DFT results

cubic Pd7Ga intermetallic [Fm-3m, no. 225]; MACE-MPA-0 (machine-learned potential) (remark: without LO-TO splitting); top zone-centre optical mode: 222 cm^-1